Calculations on ordered CsPbBr1.5I1.5 [Cmmm, #65] with DFT (PBEsol) yield a longest Br bond length in the first coordination shell of 2.990 Å.
With DFT (PBEsol), we obtain for Na4AgF3Br2 [Immm, #71] (uniaxially strained by +2% along [010]) a longest Br bond length in the first coordination shell of 3.000 Å and a strain averaged over the two transverse directions of -0.370 %.
Calculations on Pb3WO5BrCl [Cmcm, #63] with DFT (r2SCAN) yield a longest Br bond length in the first coordination shell of 3.132 Å.
Calculations on SnBr2 [Pnma, #62] ((001)-plane biaxial strain: -2.4%) with rev-vdW-DF2 yield a longest Br bond length in the first coordination shell of 2.926 Å and an εzz (z normal to the (001) plane) of 3.206 %.